Σ11 (113) symmetric tilt grain boundary about the [1-10] axis in fluorite CoSi₂, with Cu substituting for Co, with 1.07 solute atoms per square nanometre | LAK + Landauer transport (remark: the same calculation in r2SCAN missed its lab check on pure metals' clean boundaries; the solute hardly binds there; the solute's site lies off the boundary plane; may not be converged) | specific resistance added to the clean boundary's: -0.18 fΩ m² | specific resistance: 1.88 fΩ m² | mean electron reflection probability: 59.9 % | Landauer conductance per area: 0.3182 ×10¹⁵ S/m²
bare non-crystalline InGaZnO₄, surface Ga atom (bonded to 3 O, and to N of the adsorbate; 1.8 Å below the adsorbate-free surface's top heavy atom) beside intact adsorbed SiMe3(NHSiMe3), at a coverage of 0.86/nm² | HSE06 ΔSCF on r2SCAN+rVV10 geometries (remark: its lab check passed, but had no case like this; one small patch, and a learned potential made the glass; a bond of the surface opens) | core-level Ga 2p3/2 binding-energy shift (relative to the substrate's own line): 0.04 eV
adsorbed CH₃ on the (111) surface of copper, simulation cell of 0.9 nm² in the surface plane | optB88-vdW//rev-vdW-DF2 (remark: at best metastable in rev-vdW-DF2; a forced packing, past saturation) | mean adsorption energy per adsorbate (negative if bound) (11.1 per nm²): -1.08 eV
SiCl2 adsorbed on Sc/Si-terminated ScSi(010) (axes c < a < b) | optB88-vdW//rev-vdW-DF2 (remark: the same calculation in rev-vdW-DF2 missed its lab check) | adsorption energy (negative if bound): -3.29 eV | formation energy (against HCl(g), SiH4(g) and H2(g)): -3.54 eV
free-standing HfO₂ slab (parent phase: polar orthorhombic Pca21, orientation: (101), cation layers: 8), peroxide-type oxygen adsorption on both sides, 3 O per side per 36 Å² cell, polar c-axis | r2SCAN+rVV10 (remark: not checked against measurements; it may have no barrier to the lower form; only metastable) | mean bond length in cation layer 1 (counted from the polarization's positive face): 2.103 Å | mean bond length in cation layer 2 (counted from the polarization's positive face): 2.119 Å | mean bond length in cation layer 3 (counted from the polarization's positive face): 2.119 Å | mean bond length in cation layer 4 (counted from the polarization's positive face): 2.121 Å | mean bond length in cation layer 5 (counted from the polarization's positive face): 2.114 Å | mean bond length in cation layer 6 (counted from the polarization's positive face): 2.131 Å
Ar–Zr pair (neutral atoms, isolated), lowest state identified, atoms colliding head-on, vs. initial relative kinetic energy | scalar-relativistic Hartree-Fock (remark: not checked against measurements) | distance of closest approach (at 1 eV): 2.428 Å | distance of closest approach (at 3 eV): 2.103 Å | distance of closest approach (at 10 eV): 1.751 Å | distance of closest approach (at 30 eV): 1.425 Å | distance of closest approach (at 100 eV): 1.083 Å | distance of closest approach (at 300 eV): 0.813 Å
pristine W(110), (cyclopentadienyl)tris(dimethylamido)hafnium adsorbed on a full inhibitor layer of N,N-dimethylaniline (bound by PhNMe2 → C8H10N* + ½ H2; 2.0 per nm²), less one molecule per cell,, lateral cell area: 1.48 nm² | transition-state theory on r2SCAN+rVV10 (remark: not checked against measurements; with estimated vibrations) | Arrhenius activation energy of molecular desorption (250 °C): 2.24 eV | log10 of the prefactor of molecular desorption in s⁻¹ (250 °C): 24.0 | log10 of the rate constant of molecular desorption in s⁻¹ (150 °C): -2.6 | log10 of the rate constant of molecular desorption in s⁻¹ (250 °C): 2.5 | log10 of the rate constant of molecular desorption in s⁻¹ (350 °C): 5.9
gaseous (cyclopentadienyl)indium (InCp), In atom (bonded to 5 C), single molecule in vacuum | PBEsol ΔSCF on r2SCAN+rVV10 geometries (remark: its lab check passed, but lacked some of these elements) | core-level In 3d5/2 binding-energy shift (relative to In bonded to 3 C in gaseous InMe3): 0.15 eV
SiH₃CH₃* ⟶ SiH₂CH₃* + H* at the Si-terminated (011) facet of PtSi (lattice constants b < a < c) | harmonic transition-state theory on rev-vdW-DF2 (remark: this method missed its lab check on barriers) | log10 of the forward rate constant in s⁻¹ (200 °C): 8.5 | log10 of the forward rate constant in s⁻¹ (300 °C): 9.1 | log10 of the forward rate constant in s⁻¹ (400 °C): 9.5 | log10 of the backward rate constant in s⁻¹ (300 °C, per site at unit coverages): -1.5 | log10 of the reaction probability per collision from the gas (300 °C): -3.2
Ti(CH3CH(CH3)O) adsorbed on Si/Ti-terminated C54-TiSi2(131) (axes a < b < c) | rev-vdW-DF2 | shortest bond from adsorbate Ti to surface Si: 2.32 Å | shortest bond from adsorbate Ti to surface Ti: 2.93 Å | shortest bond from adsorbate O to surface Ti: 2.02 Å | C-C bond length within the adsorbate: 1.52 Å | Ti-O bond length within the adsorbate: 1.99 Å | C-O bond length within the adsorbate: 1.45 Å
aqueous S²⁻, singlet; ligand, in any protonation state: sulfide | ωB97M-V/SMD//B3LYP-D4 with no outer waters | HOMO energy: -6.137 eV | LUMO energy (may be a diffuse state): 2.014 eV | continuum solvation energy: -923.0 kJ/mol
the aqueous half-reaction [Cu(C6H5O7)(H2O)3]⁻ + e⁻ ⇌ [Cu(C6H5O7)(H2O)]²⁻ + 2 H2O, ligand, in any protonation state: citrate | ωB97M-V/SMD//B3LYP-D4 with no outer waters and a literature proton hydration energy (remark: this method missed its lab check; the method's mean absolute error on like measurements is 0.49 V) | standard reduction potential vs SHE: 0.10 V
amorphous In-Ga oxide (In:Ga = 3:1), O atom (bonded to 2 In and 2 Ga; 3.73 Å from the defect) at an O vacancy (charge +2; the missing O was bonded to 1 In and 2 Ga; nearest metals Ga at 2.1 Å, In at 2.3 Å, Ga at 2.8 Å, In at 3.4 Å and Ga at 3.4 Å) | LAK on r2SCAN geometries (remark: such values missed their lab check; a learned potential made the glass; includes a lasting rearrangement of the glass; the sign means little, as η is near 1) | quadrupole coupling C_Q of ¹⁷O: -2.01 MHz
gas-phase silylation IrCp(CO)2 + SiH4 → Ir(SiH3)(CO)2 + CpH | ωB97X-D3(BJ) | transition-state entropy at 298 K and 1 bar (relative to the separated reactants, singlet path, step 1 of 2): -141.4 J/(mol K) | zero-point contribution to the transition-state enthalpy (relative to the separated reactants, singlet path, step 1 of 2): 1.6 kJ/mol
gas-phase reaction Sn(tBu)(NMe2)3 + H2O → Sn(tBu)(NMe2)2(OH) + HNMe2 | PBE0-D3(BJ) | magnitude of the transition state's imaginary frequency: 913 cm-1 | O-H distance in the transition state (breaking bond): 1.231 Å | Sn-N distance in the transition state (breaking bond): 2.188 Å | N-H distance in the transition state (forming bond): 1.255 Å | Sn-O distance in the transition state (forming bond): 2.409 Å
Ta₂Si (I4/mcm, tetragonal), 0.2 at.% Si-rich | RPBE + dilute-defect thermodynamics (remark: the same calculation in r2SCAN missed its lab check on diffusion in compounds; a lower path may exist) | effective activation energy at 300 °C of diffusion by the Si antisite-vacancy pair, formation plus migration (along c): 4.12 eV
gas-phase dissociative electron attachment e⁻ + SiF3(dmae) → SiF2(dmae)⁻ (rearranged) + F, dmae: 2-dimethylaminoethoxo | r2SCAN-D4//ωB97X-D3(BJ) (remark: not checked against measurements) | thermochemical threshold energy at 0 K: 5.24 eV
loss of one H atom from adsorbed CH₃NH to the N/Ti-terminated TiN(100) surface, leaving CH₃N* and H* | r2SCAN+rVV10//rev-vdW-DF2 (remark: the same calculation in rev-vdW-DF2 missed its lab check) | activation barrier from the adsorbed reactant: 1.55 eV
gas-phase dissociation ZnMeCl → ZnMe + Cl | PBE0-D3(BJ)//ωB97X-D3(BJ) (remark: not checked against measurements) | bond dissociation energy at 0 K: 4.62 eV
(001)Si/SiO₂ structure (model no. 4), O atom (bonded to 2 Si at 1.64 Å with an angle of 130°; 3.6 Å from the defect's centre; 1.2 Å into the amorphous SiO2 from the interface) at a Si dangling bond (backed by three Si, a model of the Pb1 centre) (charge 0; spin moment 1 μB; 0.8 Å into the Si from the interface) in a stack | HSE06 ΔSCF (remark: atoms' shifts narrowly missed their lab check; one small model of the interface; the mean of any spin-split line) | core-level O 1s binding-energy shift (relative to the mean line inside the amorphous SiO2 without the defect): -0.64 eV
amorphous multicomponent oxide with In, Ga and Zn cations in a mole ratio of 5:1:3, O atom (bonded to 4 In at 2.14 to 2.20 Å), pristine, quenched model 3 | LAK on r2SCAN geometries (remark: such values missed their lab check; a learned potential made the glass) | quadrupole coupling C_Q of ¹⁷O: 0.99 MHz
OH-terminated amorphous SiO₂ (4.1 OH nm⁻²), reaction O-H* + SiH3Cl → O-SiH2Cl* + H2, lateral cell area: 1.45 nm² | ωB97M-V//r2SCAN+rVV10 with a CCSD(T) cluster correction (remark: not checked against measurements; one patch of a glass that a learned potential made; the slab has a lower form) | reaction energy (from the separated reactants to the adsorbed products): -1.00 eV | reaction energy (from the separated reactants to the separated products): -0.95 eV | desorption energy of the gaseous product: 0.06 eV
single bromine solute atom on a substitutional site 3.7 Å below the (100) surface of rhodium | BEEF-vdW on rescaled rev-vdW-DF2 geometries (remark: the same calculation in rev-vdW-DF2 missed its lab check on pure metals) | substitution energy (Br taken from gaseous HBr minus ½ H2, Rh returned to solid Rh): 3.12 eV
breaking of the Si–C bond in Si(CH₂SiH₃)₂F-CH₂SiH₃ (model cluster for SiC or SiCO) by aqueous HF, 3 additional explicit water molecules, 1 M etchant, associative mechanism | PBE0-D3(BJ)/SMD//B3LYP-D4 (remark: this method missed its lab check; the change with temperature is unreliable) | log10 of the Eyring rate per bond in s⁻¹ (80 °C, 1 mol/L of etchant): -12.9
Rh₃Te₈ (R-3, rhombohedral), after r2SCAN structural relaxation | HSE06 (remark: without dispersion, so weakly bound layers or chains may lie too far apart) | ballistic conductance per area (across the (0001) plane): 0.102 ×10¹⁵ S/m² | ballistic conductance per area (across the (10-10) plane): 0.222 ×10¹⁵ S/m² | ballistic conductance per area (across the (11-20) plane): 0.221 ×10¹⁵ S/m² | ballistic conductance per area (across the (10-11) plane): 0.192 ×10¹⁵ S/m²
diamond cubic Si (Fd-3m, cubic), Pd_Si center, charge -1, spin 1/2, about C1 symmetry, nucleus: Si with 4 Si at 2.34 to 2.36 Å, 3.88 Å from the atom with the most spin | r2SCAN on HSE06 geometries (remark: not the lowest state that a search found; the ground state is unsure) | net spin on the atom (in its Voronoi cell): 0.038 electrons
polar orthorhombic (Pca21) ZrO2 with Ge on 9.38% of the cation sites, stress-free, one quasi-random Zr29Ge3O64 cell, uniform polarization reversal with the polar and spacer layers swapping roles | PBEsol (remark: not checked against measurements; the polar phase is strongly distorted) | switching barrier: 7.1 meV per formula unit | energy of the reversed state relative to the start, with the dopants left in place: -0.9 meV per formula unit | spontaneous polarization (half the charge switched along c): 39.2 μC/cm²
Hf(NMe2)4 adsorbed on bare InP(110), molecular adsorption, coverage 0.68 nm⁻² | r2SCAN+rVV10 (remark: this method missed its lab check) | adsorption energy (negative if bound): -2.12 eV
surface reaction TaCl₂(a) → TaCl(a) + Cl(a) on the N termination of ε-TaN(10-11) | RPBE//rev-vdW-DF2 (remark: this method puts whole depositions too far uphill) | reaction energy (each species adsorbed separately): -0.30 eV
antipolar orthorhombic (Pbca) Hf0.5Zr0.5O2 with N on 6.25% of the anion sites and compensating vacancies on 3.12% of the O sites, stress-free, one quasi-random Hf16Zr16O58N4 cell | r2SCAN+rVV10 (remark: not checked against measurements) | shortest edge of the pseudocubic cell: 5.027 Å | middle edge of the pseudocubic cell: 5.099 Å | longest edge of the pseudocubic cell: 5.208 Å
an isolated pair of neutral Br and Tl atoms, lowest electronic state found, relative to the separate atoms | scalar-relativistic r2SCAN (remark: not checked against measurements; lacks spin-orbit coupling, which matters here) | interaction energy (1.8 Å apart): 5.344 eV | interaction energy (2 Å apart): -0.226 eV | interaction energy (2.2 Å apart): -2.770 eV
β-Si₃N₄, Pb_Si center, spin-polarized, total moment 1 μB at charge state -1 and 0 μB at charge state -2 | HSE06 (remark: one charge is never the lowest (negative U); it has rearranged away from the named sites; such values missed their lab check) | relaxation energy (charge -1, from the geometry of charge -2): 1.06 eV | relaxation energy (charge -2, from the geometry of charge -1): 2.85 eV